DFT results

When the (010) surface of polar orthorhombic (Pmn21) HfO2 (with water at a chemical potential of -1.0 eV from a free molecule's energy at 0 K, lowest termination found) is calculated with r2SCAN+rVV10 (remark: not checked against measurements), the water surface coverage is 3.9 H2O per nm².
We ran DFT (r2SCAN) on C replacing Si next to Sn replacing Si in α-quartz SiO₂ (in its lowest form at each charge) (remark: the supercell may bias an open shell's anisotropy; not checked against measurements) and found that its lowest eigenvalue of the elastic dipole tensor in charge state +1, with the Fermi level at the VBM (positive for lattice expansion) is -6.4 eV, its elastic dipole P_mid (intermediate eigenvalue, positive for outward expansion of the crystal), charge +1, E_F = VBM is 0.7 eV and its maximum principal elastic dipole, charge +1, E_F − E_VBM = 0 (positive for expansion) is 6.3 eV.